DFT results

At the PBE level, SrB12 (space group Fm-3m, cubic) shows a magnetic moment of 0.00 μB per atom. At the r²SCAN+U level, RbMgFeF6 (space group Imma, orthorhombic) shows a formation energy of -3.17 eV per atom.